Computed values

Compound; Space group; System; Method; Work function [eV]
Mn3CoB4; No. 6; (012) surface, 2 B termination above 2 Mn; DFT-r2SCAN; 4.75